formula; symmetry; case; theory; frequency of the lowest Γ-point optical mode (negative values denote imaginary frequencies) [1/cm]; ⟨ε_∞⟩
YInN₂; #166; under 3 GPa; DFT-PBEsol; 114.3; 8.708